First-principles data

formula  space group  theory  remark  formation energy per atom [eV/atom]
Hf2CrN  Immm  DFT (PBEsol)  -  -0.76
Pt4Pd4MgCd  C2/m  DFT (PBEsol)  doubtful: it relaxed to a cell whose proportions differ from the given one's by over 8%  -0.26
AlLaRu2Ge2  P4mm  r2SCAN+rVV10  -  -0.49
RuCu2Al2  P3m1  DFT (PBEsol)  -  -0.16